Calculated properties

With PBEsol on r2SCAN+rVV10 geometries, we obtain for (P, N) co-doped anatase TiO2 (2 P_Ti + 2 N_O in 8 f.u.) (energetically preferred among sampled configurations, mechanically free, P21 structure, axes a ≤ b of the anatase parent cell) (remark: this method missed its lab check) an electronic contribution to the permittivity along a of 5.95, an ε∞ (E ∥ b) of 5.95 and an optical dielectric constant along the c axis of 5.24. With PBEsol on r2SCAN+rVV10 geometries, we obtain for (Ca, F) co-doped anatase TiO2 (1 Ca_Ti + 2 F_O in 16 f.u.) (lowest-energy arrangement identified, zero stress, space group P-4m2, ideal anatase cell setting with a ≤ b) (remark: this method missed its lab check) an electronic contribution to the permittivity along a of 6.19, an ε∞ (E ∥ b) of 6.19 and an optical dielectric constant along the c axis of 5.84. Calculations on Ga-doped anatase TiO2 with 4 Ga substituting for Ti and 2 oxygen vacancies per 8 formula units (energetically preferred among sampled configurations, mechanically free, P1 structure, axes a ≤ b of the anatase parent cell) with PBEsol (remark: the same calculation in PBEsol on the r2SCAN+rVV10 structure missed its lab check; the anatase cell is probably only metastable; the anatase cell is partly reconstructed) yield an electronic contribution to the permittivity along a of 4.72, an ε∞ (E ∥ b) of 4.90 and an optical dielectric constant along the c axis of 5.21. With LDA, we obtain for Ruddlesden-Popper Sr3Ti2O7 ((001) film clamped to the lattice of LaNiO3, space group Ccce, the ideal Ruddlesden-Popper cell's axes a ≤ b) (remark: the same calculation in PBEsol on the r2SCAN+rVV10 structure missed its lab check) an electronic contribution to the permittivity along a of 5.62, an ε∞ (E ∥ b) of 5.62 and an optical dielectric constant along the c axis of 5.23. With LDA, we obtain for a (110) rs-MgO/rs-BeO SL (period of 2 + 1 cation planes, relaxed to zero stress, P21/m symmetry, axes apc ≤ bpc) (remark: the same calculation in PBEsol on the r2SCAN+rVV10 structure missed its lab check) an electronic contribution to the permittivity along a of 3.10, an ε∞ (E ∥ b) of 3.10 and an optical dielectric constant along the c axis of 3.11. With PBEsol, we obtain for perovskite CaTiO3 with 2 Y substituting for Ca and 1 Ca vacancy per 8 formula units (min-energy config. found, stress = 0, SG Pm, axes apc ≤ bpc ≤ cpc) (remark: the same calculation in PBEsol on the r2SCAN+rVV10 structure missed its lab check) an electronic contribution to the permittivity along a of 6.17, an ε∞ (E ∥ b) of 5.96 and an optical dielectric constant along the c axis of 6.05. Calculations on rutile TiO2 with 2 Ti replaced by Al and 1 oxygen vacancy in a supercell of 16 formula units ((110) film commensurately strained to a MoO2 substrate, minimum-energy configuration among those examined, C2, ideal rutile axes ordered a ≤ b) with PBEsol on r2SCAN+rVV10 geometries (remark: this method missed its lab check; the rutile cell can't hold a distortion that may lower it; for one orientation of the dopants) yield an electronic contribution to the permittivity along a of 5.75, an ε∞ (E ∥ b) of 5.75 and an optical dielectric constant along the c axis of 7.38. With PBEsol, we obtain for a coherent rutile TiO2/GeO2 multilayer with periodic (001) stacking (3 then 1 cation planes per repeat, zero-stress cell, Amm2 (No. 38), axes as in ideal rutile, a ≤ b) (remark: the same calculation in PBEsol on the r2SCAN+rVV10 structure missed its lab check) an electronic contribution to the permittivity along a of 6.27, an ε∞ (E ∥ b) of 6.27 and an optical dielectric constant along the c axis of 7.56. With PBEsol on r2SCAN+rVV10 geometries, we obtain for rutile TiO2 with 2 La for Ti and 1 W for Ti in 8 formula units (lowest arrangement found, stress-free, space group P1, the ideal rutile cell's axes a ≤ b) (remark: this method missed its lab check; the rutile cell is partly reconstructed) an electronic contribution to the permittivity along a of 5.04, an ε∞ (E ∥ b) of 4.96 and an optical dielectric constant along the c axis of 5.30. Calculations on perovskite (CaTiO3)_8 containing 1 Ca-site La and 1 Ti-site Al (single SQS, zero stress, space group P1, pseudocubic axes with a ≤ b ≤ c) with PBEsol on r2SCAN+rVV10 geometries (remark: this method missed its lab check) yield an electronic contribution to the permittivity along a of 5.95, an ε∞ (E ∥ b) of 6.00 and an optical dielectric constant along the c axis of 5.96. Calculations on rutile TiO2 with 2 Ti replaced by Al and 1 oxygen vacancy in a supercell of 16 formula units (lowest arrangement found, (100) film at -2% biaxial strain, space group Cm, the ideal rutile cell's axes) with LDA (remark: the same calculation in PBEsol on the r2SCAN+rVV10 structure missed its lab check; the rutile cell can't hold a distortion that may lower it) yield an electronic contribution to the permittivity along a of 6.34, an ε∞ (E ∥ b) of 6.09 and an optical dielectric constant along the c axis of 7.66. With LDA, we obtain for rutile TiO2 with 1 Ti replaced by Mg and 1 oxygen vacancy in a supercell of 8 formula units (most stable candidate in the search, (101) layer of P1 symmetry locked in plane to the MoO2 lattice, rutile prototype axes) (remark: the same calculation in PBEsol on the r2SCAN+rVV10 structure missed its lab check; for one orientation of the dopants) an electronic contribution to the permittivity along a of 5.70, an ε∞ (E ∥ b) of 5.90 and an optical dielectric constant along the c axis of 6.83. Calculations on SrTiO3 (perovskite, 8 f.u.) with 1 In-for-Ti and 1 Ta-for-Ti substitutions (lowest-energy configuration found, zero stress, space group Cm, pseudocubic axes with a ≤ b ≤ c) with LDA (remark: the same calculation in PBEsol on the r2SCAN+rVV10 structure missed its lab check; functionals give different space groups) yield an electronic contribution to the permittivity along a of 5.59, an ε∞ (E ∥ b) of 5.75 and an optical dielectric constant along the c axis of 5.75. With LDA, we obtain for KNbO3 in its perovskite form ((001) film, -1% epitaxial strain, P4mm structure, pseudocubic cell with a ≤ b) (remark: the same calculation in PBEsol on the r2SCAN+rVV10 structure missed its lab check; functionals give different space groups) an electronic contribution to the permittivity along a of 6.12, an ε∞ (E ∥ b) of 6.12 and an optical dielectric constant along the c axis of 5.29. Calculations on rutile TiO2 with 4 interstitial H and 1 Ti vacancy in 8 formula units (lowest arrangement found, stress-free, space group P1, the ideal rutile cell's axes a ≤ b) with PBEsol (remark: the same calculation in PBEsol on the r2SCAN+rVV10 structure missed its lab check) yield an electronic contribution to the permittivity along a of 6.13, an ε∞ (E ∥ b) of 6.12 and an optical dielectric constant along the c axis of 6.98. Calculations on anatase-phase TiO2 in which tellurium replaces 3 of the titanium atoms in 8 formula units (one special quasirandom structure, stress-free, space group P1, axes of the ideal anatase cell ordered a ≤ b) with PBEsol (remark: the same calculation in PBEsol on the r2SCAN+rVV10 structure missed its lab check; the anatase cell is partly reconstructed) yield an electronic contribution to the permittivity along a of 5.98, an ε∞ (E ∥ b) of 5.86 and an optical dielectric constant along the c axis of 6.24. Calculations on perovskite (CaTiO3)_8 containing 2 Ca-site La and 2 Ti-site Ga (one quasirandom cell at its zero-stress lattice parameters, Pm space group, pseudocubic axes ordered a ≤ b ≤ c) with PBEsol on r2SCAN+rVV10 geometries (remark: this method missed its lab check) yield an electronic contribution to the permittivity along a of 5.82, an ε∞ (E ∥ b) of 5.82 and an optical dielectric constant along the c axis of 5.69. With r2SCAN+rVV10, we obtain for Y/W co-substituted anatase TiO2 with 2 Y and 1 W on the Ti sublattice per 8 f.u. (energetically preferred among sampled configurations, mechanically free, P1 structure, axes a ≤ b of the anatase parent cell) (remark: not checked against measurements; the anatase cell is partly reconstructed; from finite fields, so perhaps 2-3% low) an electronic contribution to the permittivity along a of 4.95, an ε∞ (E ∥ b) of 5.13 and an optical dielectric constant along the c axis of 4.60. With PBEsol on r2SCAN+rVV10 geometries, we obtain for rock-salt MgO (stress-free, space group Fm-3m, pseudocubic axes a ≤ b ≤ c) (remark: this method missed its lab check) an electronic contribution to the permittivity along a of 3.15, an ε∞ (E ∥ b) of 3.15 and an optical dielectric constant along the c axis of 3.15. With LDA, we obtain for rutile TiO2 ((100) film at 0% biaxial strain, space group P42/mnm, the ideal rutile cell's axes) (remark: the same calculation in PBEsol on the r2SCAN+rVV10 structure missed its lab check) an electronic contribution to the permittivity along a of 7.44, an ε∞ (E ∥ b) of 7.44 and an optical dielectric constant along the c axis of 8.87. Calculations on a perovskite cell of 8 SrTiO3 units with 4 of its strontium atoms replaced by calcium (one quasi-random cell, (001) film clamped to the lattice of SrMoO3, space group Pm, pseudocubic axes a ≤ b) with PBEsol (remark: the same calculation in PBEsol on the r2SCAN+rVV10 structure missed its lab check; for one orientation of the dopants) yield an electronic contribution to the permittivity along a of 5.28, an ε∞ (E ∥ b) of 5.50 and an optical dielectric constant along the c axis of 5.83. With LDA, we obtain for Sc/Ta co-substituted anatase TiO2 with 1 Sc and 1 Ta on the Ti sublattice per 16 f.u. (stress-free Pmm2 phase, lowest-energy configuration sampled, parent anatase axes ordered a ≤ b) (remark: the same calculation in PBEsol on the r2SCAN+rVV10 structure missed its lab check) an electronic contribution to the permittivity along a of 6.60, an ε∞ (E ∥ b) of 6.58 and an optical dielectric constant along the c axis of 5.99. Calculations on perovskite LaGaO3 (stress-free, space group Pnma, pseudocubic axes a ≤ b ≤ c) with LDA (remark: the same calculation in PBEsol on the r2SCAN+rVV10 structure missed its lab check) yield an electronic contribution to the permittivity along a of 4.96, an ε∞ (E ∥ b) of 5.06 and an optical dielectric constant along the c axis of 5.06. With PBEsol on r2SCAN+rVV10 geometries, we obtain for a SrTiO3–SrSnO3 perovskite superlattice with (111) orientation ((m, n) = (3, 1) cation planes, stress σ = 0, SG C2/m, pc axes a ≤ b ≤ c) (remark: this method missed its lab check) an electronic contribution to the permittivity along a of 5.59, an ε∞ (E ∥ b) of 5.59 and an optical dielectric constant along the c axis of 5.59. Calculations on Zn-doped rutile TiO2 with 1 Zn replacing Ti and 2 interstitial H per 8 formula units (lowest-energy configuration found, relaxed to zero stress, space group Cm, parent rutile axes with a ≤ b) with LDA (remark: the same calculation in PBEsol on the r2SCAN+rVV10 structure missed its lab check) yield an electronic contribution to the permittivity along a of 6.51, an ε∞ (E ∥ b) of 6.54 and an optical dielectric constant along the c axis of 7.45. With PBEsol, we obtain for a cell of 16 MgO formula units in the NaCl structure with 2 Sr substituting for Mg (one quasi-random cell, stress-free, space group Fmmm, pseudocubic axes a ≤ b ≤ c) (remark: the same calculation in PBEsol on the r2SCAN+rVV10 structure missed its lab check) an electronic contribution to the permittivity along a of 3.41, an ε∞ (E ∥ b) of 3.41 and an optical dielectric constant along the c axis of 3.41. Calculations on Y-doped rutile TiO2 with 2 Y replacing Ti and 2 interstitial Li per 8 formula units (lowest in energy of the arrangements tried, relaxed to σij = 0, C2 space group, indexed on the ideal rutile cell with a ≤ b) with LDA (remark: the same calculation in PBEsol on the r2SCAN+rVV10 structure missed its lab check) yield an electronic contribution to the permittivity along a of 5.48, an ε∞ (E ∥ b) of 5.54 and an optical dielectric constant along the c axis of 6.27. Calculations on rutile TiO2 with 2 Ti replaced by Er and 1 oxygen vacancy in a supercell of 12 formula units (most favorable arrangement found, cell and ions relaxed, space group Pm, axes referred to ideal rutile, a ≤ b) with PBEsol (remark: the same calculation in PBEsol on the r2SCAN+rVV10 structure missed its lab check; the rutile cell can't hold a distortion that may lower it; its symmetry isn't settled) yield an electronic contribution to the permittivity along a of 5.79, an ε∞ (E ∥ b) of 5.79 and an optical dielectric constant along the c axis of 6.45. Calculations on Ca/Ta co-substituted anatase TiO2 with 1 Ca and 2 Ta on the Ti sublattice per 16 f.u. (energetically preferred among sampled configurations, mechanically free, P1 structure, axes a ≤ b of the anatase parent cell) with PBEsol on r2SCAN+rVV10 geometries (remark: this method missed its lab check) yield an electronic contribution to the permittivity along a of 6.36, an ε∞ (E ∥ b) of 6.33 and an optical dielectric constant along the c axis of 5.79. With PBEsol, we obtain for SrHfO3 in its perovskite form (epitaxial (111) film, +2% in-plane biaxial strain, P21/c symmetry, axes apc ≤ bpc ≤ cpc) (remark: the same calculation in PBEsol on the r2SCAN+rVV10 structure missed its lab check) an electronic contribution to the permittivity along a of 4.45, an ε∞ (E ∥ b) of 4.45 and an optical dielectric constant along the c axis of 4.43. Calculations on perovskite LaLuO3 ((001) film at 0% biaxial strain, space group Pnma, pseudocubic axes a ≤ b) with PBEsol on r2SCAN+rVV10 geometries (remark: this method missed its lab check) yield an electronic contribution to the permittivity along a of 4.71, an ε∞ (E ∥ b) of 4.52 and an optical dielectric constant along the c axis of 4.71. With LDA, we obtain for the 8-formula-unit perovskite SrHfO3 cell containing 1 Sc in place of Hf and 1 H on interstitial sites (lowest-energy configuration found, zero stress, space group P1, pseudocubic axes with a ≤ b ≤ c) (remark: the same calculation in PBEsol on the r2SCAN+rVV10 structure missed its lab check) an electronic contribution to the permittivity along a of 4.45, an ε∞ (E ∥ b) of 4.45 and an optical dielectric constant along the c axis of 4.37.